DFT results

DFT (PBEsol) predicts that the (010) Ca1 P4 Sr2 surface (space group Fdd2) (4.3 Å slab) has an EA of 1.84 eV. r²SCAN+rVV10 gives a 2D sheet of S2 Se2 Sn1 Zr1 (space group C2/m) (1 monolayer) an EA of 6.19 eV.